{"compound": "zinc-blende CdTe", "space_group": "F-43m", "system": "In on Cd's site next to a vacancy of Cd, charge -1, atom: Te with 1 In at 2.77 Å and 2 Cd at 2.83 Å, 2.6 Å from the defect", "method": "HSE06 ΔSCF on r2SCAN geometries", "remark": "such values missed their lab check, which had only other elements", "ΔBE(Te 3d) vs. defect-free bulk [eV]": -0.32}